First-principles data

Formula  Space group  System  Theory  Remark  Result
CaRuNiGa2  I-4m2  (100) surface, 8.3 Å film  HSE06 hybrid DFT  -  calculated VBM–CBM gap 0.0 eV
Mo4Se5Te3  Pm  neutral Te vacancy (site 2 of 3), 24-atom cell, from the pure elements  vdW-DF2  doubtful: it includes the strain energy of another functional's geometry  ΔEf 0.9 eV
Ti2Nb4Co7  #160  substitutional Ta on the Ti site (15-fold site), 1/8 substitution  r2SCAN meta-GGA  doubtful: two programs disagree under PBEsol  total magnetization of the cell 36.26 μB
L12 VCo3  -  -  r2SCAN+rVV10  -  mean density of states in a window of roughly ±0.4 eV centred on EF 0.801 states/eV per atom
AgCu3  #166  -  r2SCAN+D3(BJ)-ATM  -  mean density of states in a window of roughly ±0.2 eV centred on EF 0.279 states/eV per atom
Nb15Ru  Pm-3m  neutral Nb vacancy (site 1 of 4), 32-atom cell, Nb-rich  r2SCAN meta-GGA  -  ΔEf 3.3 eV
WCo2Ni  #119  -  vdW-DF-cx  -  magnetic moment 0.2 μ_B/atom
SrYGa4  I-4m2  -  HSE06 hybrid DFT  doubtful: it includes the strain energy of another functional's geometry  formation energy -0.6 eV per atom